Computed values

CH2C adsorbed on Al-terminated Ni2Al3(10-11); rev-vdW-DF2; shortest adsorbate-to-substrate C–Al bond distance 2.01 Å; C–C bond distance in the adsorbate 1.52 Å; d(C–H) in the adsorbate 1.10 Å
CH3NCCH adsorbed on Al/Cu-terminated θ-CuAl2(101); rev-vdW-DF2; shortest adsorbate-to-substrate C–Al bond distance 2.10 Å; shortest adsorbate-to-substrate C–Cu bond distance 2.17 Å; shortest adsorbate-to-substrate N–Al bond distance 1.97 Å; shortest adsorbate-to-substrate N–Cu bond distance 2.17 Å; d(C–H) in the adsorbate 1.10 Å; C–C bond distance in the adsorbate 1.43 Å
atomic C adsorbed on Al-terminated γ-TiAl(110) precovered with 15.3 Al per nm², 1.37 nm² of surface per periodic cell; rev-vdW-DF2; shortest adsorbate-to-substrate C–Al bond distance 2.01 Å; shortest adsorbate-to-substrate C–Ti bond distance 2.17 Å
HCN on Al/Ir-terminated IrAl(110) with 15.6 preadsorbed Al atoms/nm², 1.02 nm² of surface per periodic cell; rev-vdW-DF2; shortest adsorbate-to-substrate C–Al bond distance 1.99 Å; shortest adsorbate-to-substrate N–Al bond distance 1.84 Å; d(C–H) in the adsorbate 1.10 Å; d(C–N) in the adsorbate 1.55 Å
adsorbed cyclo[C(CH2)CCCHCH] on Al-terminated ZrAl3(110) in the D0₂₃ structure; rev-vdW-DF2; shortest adsorbate-to-substrate C–Al bond distance 1.98 Å; shortest adsorbate-to-substrate C–Zr bond distance 2.46 Å; maximum C-C bond length within the adsorbate 1.48 Å
CH3N(CH2)CH3 adsorbed on the Al/Cu-terminated (001) surface of η2-CuAl, indexed with b < c < a; rev-vdW-DF2; shortest adsorbate-to-substrate C–Al bond distance 2.06 Å; shortest adsorbate-to-substrate N–Al bond distance 2.12 Å; longest carbon-nitrogen bond length in the adsorbate 1.52 Å
CH2CCHCCH surface species on a NiAl(100) slab with aluminum termination; rev-vdW-DF2; shortest adsorbate-to-substrate C–Al bond distance 1.99 Å; longest carbon-hydrogen bond length in the adsorbate 1.11 Å; maximum C-C bond length within the adsorbate 1.48 Å
CH2 adsorbed on Al-terminated Al3Ti(110) precovered with 12.1 C per nm², 1.4 nm² cell; rev-vdW-DF2 (remark: the surface itself rearranges; the layer rearranges into a lower form than its reference; an adsorbed state may be short-lived; the search may have missed a lower arrangement of the layer; may include a further rebuilding of the surface); shortest adsorbate-to-substrate C–Al bond distance 1.98 Å; d(C–H) in the adsorbate 1.10 Å